Calculated properties

| Formula | Symmetry | Method | Remark | ΔE relative to P4mm [meV/atom] |
|---|---|---|---|---|
| cubic ordered KTa0.5Nb0.5O3 | Fm-3m | SevenNet-0+D3(BJ) (machine-learned potential) | - | 1.67 |
| NaBiRu2O6 | R3 | RPBE | doubtful: it includes the strain energy of another functional's geometry | -34.82 |
| orthorhombic SrTiO3 | Amm2 | DFT-r2SCAN | doubtful: it includes the strain energy of another functional's geometry | -0.08 |
| Pb2HfTiO6 | R3m | MACE-MPA-0 (machine-learned potential) | - | 7.97 |